DFT results

compound; space group; system; method; remark; result
N on O's site in amorphous InGaZnO4 (cooled at 3 K/ps); -; at an O site originally bonded to Ga at 1.82 Å, Zn at 1.91 Å, In at 2.07 Å; HISS; "a learned potential made the glass; not checked against measurements, and a related check on crystals missed; a single hole may be bound too weakly; one site in one model"; "transition level below conduction band (+1/0) 1.67 eV; transition level below conduction band (0/-1) 0.52 eV; transition level above valence band (+1/0) 1.83 eV; transition level above valence band (0/-1) 2.97 eV"
ZrO2(-111) (monoclinic, fluorinated surface, 18.0 F/nm²); -; reaction Zr(OCH3)2* + 2 F* → Zr vacancy + ZrF2(OCH3)2(g) at a top Zr atom (originally bonded to already come out onto the surface, 6.4 Å from its site, and has 6 F), surface: rebuilt, cell area: 1.33 nm²; ωB97M-V//r2SCAN+rVV10; "not checked against measurements; includes a rearrangement of the surface; the surface has many rebuilt forms, and lower ones may exist; the surface is metastable, as it has a lower form"; desorption energy of the etch product 3.39 eV
reaction PbOF⁺(g) → PbO⁺(g) + F(g); -; -; ωB97M-V//ωB97X-D3(BJ); "not checked against measurements; a ground state's spin is unsure"; dissociation energy at 0 K 2.13 eV
1,2,4-triazole adsorbed on β-Si3N4(0001) with 6.0 NH2 and 6.0 NH per nm²; -; molecular adsorbate, areal density 0.67 nm⁻²; ωB97M-V//r2SCAN+rVV10; not checked against measurements; adsorption energy (negative if bound) -0.69 eV
titanium; P63/mmc; randomly located oxygen interstitial defects (O_i), c = 12.0/100 per lattice site; PBEsol; -; "root-mean-square displacement of the atoms from their lattice sites 0.04 Å; largest principal strain against the perfect crystal at equal volume (in any cell, uncertain by up to 2 points) 0.4 %; mean number of Ti neighbors of an interstitial 6"
an isolated pair of neutral Zr and Os atoms; -; lowest electronic state found, head-on collision, by centre-of-mass energy; scalar-relativistic MP2; "not checked against measurements; lacks spin-orbit coupling, which matters here; less sure, as one determinant describes the pair poorly"; distance of closest approach (at 30 eV) 1.357 Å
amorphous In-Zn-O with In:Zn = 1:3; -; "O atom (neighbours Zn at 1.88 Å (which has 3 O), Zn at 1.94 Å (3 O), Zn at 1.94 Å (4 O), Zn at 2.07 Å (5 O); 2.75 Å from the defect) at an O vacancy holding one H (charge +1; as H on metal; the missing O was bonded to 2 In and 1 Zn; nearest metals Zn at 1.8 Å, In at 2.1 Å, Zn at 2.7 Å, In at 2.7 Å and Zn at 2.9 Å)"; HSE06 on r2SCAN geometries; "such values missed their lab check; a learned potential made the glass; includes a lasting rearrangement of the glass"; "quadrupole coupling C_Q of ¹⁷O 3.29 MHz; field-gradient asymmetry η 0.46"
SiBrI* → SiI* + Br* on the Si-terminated TaSi2(10-12) surface; -; -; optB88-vdW//rev-vdW-DF2; the same calculation in rev-vdW-DF2 missed its lab check; activation barrier from the adsorbed reactant 0.17 eV
the reaction IrH(PF3)4* + H* → Ir(PF3)4* + H2* on Si-terminated IrSi(011) (axes b < a < c); -; -; rev-vdW-DF2; this method puts whole depositions too far uphill; reaction energy (each species adsorbed separately) 0.17 eV
short-circuited MoN(0001)/Pca2_1-ZrO2(111)/MoN(0001) heterostructure with each electrode terminated by its Mo plane; -; monodomain ferroelectric 6 cation layers thick, NiAs-phase MoN strained to be commensurate with it, sharp interfaces, zero of polarization at cubic fluorite; r2SCAN+rVV10; "not checked against measurements; the film became distorted at an interface"; out-of-plane polarization in the film's middle as a share of the bulk's 90 %
SrNi2Ge2; I4/mmm; r2SCAN structure; r2SCAN + spin-orbit coupling + Boltzmann transport with a constant mean free path; not checked against measurements; "transverse orbital magnetoresistance Δρ/ρ (averaged over three axes, with field times mean free path at 100 T nm) 1.2 %; transverse orbital magnetoresistance Δρ/ρ (averaged over three axes, with field times mean free path at 1000 T nm) 32 %; longitudinal orbital magnetoresistance Δρ/ρ (averaged over three axes, with field times mean free path at 100 T nm) 0.65 %; longitudinal orbital magnetoresistance Δρ/ρ (averaged over three axes, with field times mean free path at 1000 T nm) 14 %"
single Y atom on unsupported 1H-phase MoS2 monolayer with one substitutional O at an upper-face S site; -; -; HSE06+rVV10 on r2SCAN+rVV10 geometries; not checked against measurements; "barrier to pass through the sheet from where it lands (from above) 4.40 eV; barrier to pass through the sheet from where it lands (from below) 2.82 eV"
W(110) (clean surface); -; "reaction [C2H3O2]* + MoOCl4 → Cl* + [C2H3O2]MoOCl3* at a full inhibitor layer of acetic acid (bound by AcOH → C2H3O2* + ½ H2; 7.4 per nm²), supercell area 1.48 nm², p_gas = 10 Pa"; transition-state theory on r2SCAN+rVV10; "not checked against measurements; each molecule is taken to wait as the bound ion; from a constrained structure, not a true saddle; its electronic state is in doubt; the adsorbed precursor is ionized, so this holds only at about one per cell; with estimated vibrations"; "log10 of the prefactor of the reaction from the adsorbed state in s⁻¹ (400 °C) 11.8; log10 of the rate constant of the reaction from the adsorbed state in s⁻¹ (400 °C) -19.7"
gaseous SnOCl2⁻; -; doublet, anion of: dichlorooxotin; ωB97X-D3(BJ); -; "Hirshfeld charge on the Sn atom 0.25 e; Hirshfeld charge on the O atom -0.52 e; Hirshfeld charge on each Cl atom -0.37 e; Hirshfeld spin population on the Sn atom 0.35; Hirshfeld spin population on the O atom 0.50; Hirshfeld spin population on each Cl atom 0.08"
the gas-phase dissociation Mg(iPr-amd)2 → Mg(iPr-amd) + iPr-amd; -; iPr-amd: N,N'-diisopropylacetamidinato; r2SCAN-D4//ωB97X-D3(BJ); not checked against measurements; bond dissociation energy at 0 K 4.35 eV
third intermediate in the aqueous cleavage of the Si-O bond of Si(OH)F2-OSi(OH)3 (a cluster model of SiO2) by HF2⁻ with NH4⁺; -; "3 further explicit waters, etchant at 1 mol/L, its parts already together, associative path; at this point: adduct"; B3LYP-D4/C-PCM; -; Si-O distance (bond to the leaving group) 1.973 Å
NiAl; Pm-3m; Sb on Ni's site; RPBE + defect scattering theory; "not checked against measurements; may not be converged with the cell's size"; residual resistivity in the dilute limit 5.27 μΩ cm per at.%
reaction Ru(C2H5)Cp(CO)2* → Ru(C2H4)Cp(CO)2* + H* on Ru(0001) precovered with 7.5 NH per nm²; -; surface cell area 1.59 nm²; harmonic transition-state theory on rev-vdW-DF2; "this method missed its lab check on clean surfaces' barriers; may be too fast, as any rise to the separated fragments isn't counted"; "log10 of the forward rate constant in s⁻¹ (200 °C) 2.6; log10 of the forward rate constant in s⁻¹ (300 °C) 4.2; log10 of the forward rate constant in s⁻¹ (400 °C) 5.3; log10 of the reaction probability per collision from the gas (300 °C, if the layer doesn't block it) 0.0"
amorphous mixed oxide of indium, gallium and zinc in the atomic proportions 1:3:2; -; "Zn atom (bonded to 4 O; 3.21 Å from the defect) at an O vacancy (charge +2; the missing O was bonded to 2 In and 2 Zn; nearest metals In at 2.0 Å, In at 2.2 Å, Zn at 2.7 Å, Zn at 3.2 Å and Zn at 3.7 Å)"; HSE06 on r2SCAN geometries; "such values missed their lab check; a learned potential made the glass"; quadrupole coupling C_Q of ⁶⁷Zn 30.9 MHz
aqueous cleavage of the B-N bond of B(NH2)(OH)-NHB(NH2)2 (a cluster model of boron nitride) by HF2⁻; -; associative attack at 1 molar etchant, with 3 more water molecules included explicitly; ωB97M-V/C-PCM//B3LYP-D4; this method missed its lab check; "Gibbs energy barrier at 25 °C (largest rise from the reactants or any minimum reached first) 67.1 kJ/mol; log10 of the Eyring rate per bond in s⁻¹ (25 °C, 1 mol/L of etchant) 1.0"
amorphous mixed oxide of indium, gallium and zinc in the atomic proportions 5:1:3; -; "Zn atom (bonded to 4 O; 3.78 Å from the defect) at an O vacancy holding two H (charge 0; as two H on metals; the missing O was bonded to 2 In and 1 Zn; nearest metals In at 2.1 Å, In at 2.1 Å, Zn at 2.2 Å, In at 3.2 Å and Zn at 3.2 Å)"; LAK on r2SCAN geometries; "such values missed their lab check; a learned potential made the glass; the sign means little, as η is near 1"; quadrupole coupling C_Q of ⁶⁷Zn 14.6 MHz
electron-induced fragmentation of a free Al(OAc)2 molecule into Al(OAc) + OAc⁺ + 2e⁻ with the ion in a rearranged structure; -; -; r2SCAN-D4//ωB97X-D3(BJ); not checked against measurements; thermochemical threshold energy at 0 K 11.90 eV
amorphous Al2O3 with 7.2 OH per nm²; -; "reaction O-[C3H9Si]* + Mo(NtBu)2(NMe2)2 → O-Mo(NtBu)2(NMe2)* + [C3H9Si]NMe2 (Mo(NtBu)2(NMe2)2 = bis(tert-butylimido)bis(dimethylamido)molybdenum) at a full inhibitor layer of (dimethylamino)trimethylsilane (bound by SiMe3(NMe2) + H* → SiC3H9* + C2H7N; 2.7 per nm²), 1.11 nm² cell"; optB88-vdW//r2SCAN+rVV10; "not checked against measurements; crowded by its periodic images; one patch of a glass that a learned potential made; the slab has a lower form"; activation barrier (from the adsorbed state) 2.33 eV
wurtzite cadmium monosulfide; P63mc; Ti at an interstitial site (Ti_i); r2SCAN+rVV10; -; "distance from the Ti atom to its nearest neighbour, S (charge +3) 2.39 Å; distance from the Ti atom to its nearest neighbour, S (charge +2) 2.69 Å; distance from the Ti atom to its nearest neighbour, S (charge +1) 2.73 Å"
gas-phase protolysis Cu(acac)2 + HCOOH → Cu(HCOO)(acac) + Hacac; -; Hacac: acetylacetone (enol), acac: acetylacetonate; transition-state theory with Eckart tunneling on r2SCAN-D4//ωB97X-D3(BJ); "the same calculation in ωB97M-V missed its lab check on rates; overstated, as the saddle lies below the reactants"; "log10 of the rate constant in cm³ molecule⁻¹ s⁻¹ (100 °C, high-pressure limit) -14.5; log10 of the rate constant in cm³ molecule⁻¹ s⁻¹ (200 °C, high-pressure limit) -14.5; log10 of the rate constant in cm³ molecule⁻¹ s⁻¹ (300 °C, high-pressure limit) -14.5; log10 of the rate constant in cm³ molecule⁻¹ s⁻¹ (400 °C, high-pressure limit) -14.5"
amorphous In-Ga-Zn oxide (In:Ga:Zn = 1:1:2); -; O atom (bonded to 2 In and 2 Zn at 2.00 to 2.26 Å), defect-free, quenched sample 4; HSE06 on r2SCAN geometries; "such values missed their lab check; a learned potential made the glass"; quadrupole coupling C_Q of ¹⁷O 4.40 MHz
the gas-phase oxidative addition Rh(acac) + SiH2Cl2 → RhH(SiHCl2)(acac); -; acac: acetylacetonate; ωB97X-D3(BJ); a ground state's spin is unsure; Hirshfeld charge on the Rh in the first reactant 0.36 e
thiophene adsorbed on bare CoSi2(111), ending in a Si-Co-Si trilayer; -; molecular adsorbate, areal density 0.91 nm⁻²; vdW-DF2; not checked against measurements; adsorption energy (negative if bound) -0.15 eV
an O vacancy near the interface of amorphous Al2O3 on amorphous SiO2; -; 4.7 Å into the amorphous SiO2 from interface 1, at a site bonded to 2 Si; HSE06; "one site in one model; this method missed its lab check"; isotropic Si-29 hyperfine coupling of the atom with the most spin (charge state +1) -348.1 MHz
Ag at the Σ11 (113)[1-10] symmetric tilt grain boundary in fcc Ir; -; substituting for Ir, 2.72 solute atoms per nm²; r2SCAN + Landauer transport; "this method missed its lab check on pure metals' clean boundaries; may not be converged"; "specific resistance added to the clean boundary's 0.203 fΩ m²; specific resistance 0.487 fΩ m²; mean electron reflection probability 49.8 %; Landauer conductance per area 1.022 ×10¹⁵ S/m²"
reaction MnH(CO)2⁺(g) → Mn(CO)2⁺(g) + H(g); -; -; ωB97M-V//ωB97X-D3(BJ); not checked against measurements; dissociation energy at 0 K 2.27 eV
CO(ads) → C(ads) + O(ads) on RhAl(110) with Al/Rh termination; -; -; harmonic transition-state theory on rev-vdW-DF2; this method missed its lab check on barriers; "log10 of the forward rate constant in s⁻¹ (200 °C) -16.0; log10 of the forward rate constant in s⁻¹ (300 °C) -11.1; log10 of the forward rate constant in s⁻¹ (400 °C) -7.7; log10 of the backward rate constant in s⁻¹ (300 °C, per site at unit coverages) 1.9; log10 of the reaction probability per collision from the gas (300 °C) -10.8"